BLYP run on Co2La3 in R-3 finished: V/N = 27 Å³ per atom
DFT-r2SCAN run on AsCuHg in P4/nmm, under 3 GPa pressure finished: V/N = 18 Å³ per atom